Computed values

[DFT (r2SCAN)] a-La2O3/a-HfO2 interface with a nearby oxygen vacancy, a-La2O3, 5.7 Å from interface 1, 4-La-bonded site, EF at a-La2O3 VBM, chemical potential from the O2 molecule (remark: one site in one model; the defect moves or rebonds away from this site; not converged with the cell's size; a lower structure may be missing; not checked against measurements): ΔEf, charge state +2 = -0.43 eV
[rev-vdW-DF2] Al(CH3)3 on CH3/Mo(321) at a precoverage of 7.2 CH3/nm², simulation cell of 1.11 nm² in the surface plane (remark: it may split as it lands; the search may have missed a lower arrangement of the layer): q_ads (Bader) = -0.03 e, ΔWF on adsorption = 0.35 eV, highest harmonic wavenumber of the adsorbate = 2997 1/cm